Computed values

Task: estimate the LAK on r2SCAN geometries result for an O atom (bonded to 1 In and 2 Ga; 3.67 Å from the defect) at an O vacancy (charge 0; the missing O was bonded to 2 Ga and 1 Zn; nearest metals Zn at 1.4 Å, Ga at 1.7 Å, Ga at 2.8 Å, Ga at 3.6 Å and In at 3.7 Å) in amorphous InGaZnO4 of low density (5.24 g/cm³) (remark: such values missed their lab check; a learned potential made the glass).
Answer: ¹⁷O NMR quadrupolar coupling parameter C_Q 4.27 MHz